Simulation summary

wurtzite zinc monoxide (P63mc), nitrogen-vacancy pair (N_O–V_O), charge +2, Cs symmetry, local vibrational mode: the only one by r2SCAN => mode kinetic energy fraction on the defect N 0.88, squared amplitude of the normalized mass-weighted eigenvector on a Zn atom 1.87 Å from the defect N 0.06, squared amplitude of the normalized mass-weighted eigenvector on a Zn atom 1.93 Å from the defect N 0.03, vibration angle of the defect's N atom with respect to the c-axis 39 °
hexagonal gallium mononitride, aluminum-boron pair (Al_Ga–B_Ga), charge +1, Cs symmetry, local vibrational mode: the highest of 10 found about its light atoms by r2SCAN (remark: further local modes may be missing) => mode kinetic energy fraction on the defect B 0.67, mode kinetic energy fraction on N at 1.53 Å from the defect B atom (higher value of 2 such neighbors) 0.14, fractional contribution to the mode's kinetic energy from the smaller contributor of 2 nitrogen atoms 1.53 Å from the defect's boron 0.12, fraction of the mode's kinetic energy on one N atom 1.54 Å from the defect B atom 0.02, vibration angle of the defect's B atom with respect to the c-axis 90 °
rutile germanium(IV) oxide (P42/mnm), fluorine-silicon pair (F_O–Si_Ge), charge +1, C2v symmetry, local vibrational mode: the 2nd highest of 2, in a phonon gap by r2SCAN (remark: may lie within the host's longitudinal optical band) => mode kinetic energy fraction on the defect Si 0.14, mode kinetic energy fraction on the larger contributor of 2 nearby Ge atoms 0.12, fraction of the mode's kinetic energy on a nearby Ge atom (smaller contribution of 2 such atoms) 0.11, fraction of the mode's kinetic energy on one O atom 1.70 Å from the defect Si atom 0.10, proportion of the vibrational mode's kinetic energy carried by an O neighbour 1.77 Å away from the Si of the defect (greatest share of 4 such neighbours) 0.08, fraction of the mode's kinetic energy on an O atom 1.77 Å from the defect's Si (2nd largest fraction among 4 such atoms) 0.07
alpha-aluminum(III) oxide, silicon-silicon pair (Si_Al–Si_Al), charge -2, C3 symmetry, local vibrational mode: the highest of 2, 2-fold degenerate by r2SCAN => mode kinetic energy fraction on the defect Si 0.36, proportion of the vibrational mode's kinetic energy carried by an O neighbour 1.64 Å away from the Si of the defect (greatest share of 3 such neighbours) 0.18, fraction of the mode's kinetic energy on an O atom 1.64 Å from the defect's Si (2nd largest fraction among 3 such atoms) 0.18, mode kinetic energy fraction on O at 1.64 Å from the defect Si atom (3rd highest value among 3 such neighbors) 0.17
zincblende gallium monophosphide, silicon-tellurium pair (Si_Ga–Te_P), charge 0, C3v symmetry, local vibrational mode: the highest of 3, 2-fold degenerate by r2SCAN => mode kinetic energy fraction on the defect Si 0.48, fraction of the mode's kinetic energy on a P atom 2.29 Å from the defect's Si atom (largest fraction among 3 such atoms) 0.16, kinetic energy fraction of the mode localized on the 2nd largest contributor of the 3 P neighbors at 2.29 Å from the defect Si 0.16, squared amplitude of the normalised mass-weighted eigenvector on a P atom 2.29 Å from the defect Si, 3rd largest of 3 such values 0.16
2H-moly disulfide, carbon-carbon pair (C_S–C_S), 2H polytype, at the measured lattice, charge -2, D3h symmetry, local vibrational mode: the 3rd highest of 4, shared by the defect's C and C, 2-fold degenerate by r2SCAN => proportion of the vibrational mode's kinetic energy carried by one atom of the defect's carbon pair 0.50, fractional contribution to the mode's kinetic energy from the defect's other carbon atom 0.48
wurtzite AlN (P63mc), Si on Al's site next to a vacancy of N, charge -1, Cs symmetry, local vibrational mode: the highest of 2, mostly of atoms other than the defect's Si, in a phonon gap by r2SCAN => mode kinetic energy fraction on N at 1.86 Å from the defect Si atom (higher value of 2 such neighbors) 0.27, fractional contribution to the mode's kinetic energy from the smaller contributor of 2 nitrogen atoms 1.86 Å from the defect's silicon 0.11, mode kinetic energy fraction on the larger contributor of 2 nearby N atoms 0.08, fraction of the mode's kinetic energy on a nearby N atom (smaller contribution of 2 such atoms) 0.06, mode kinetic energy fraction on the defect Si 0.05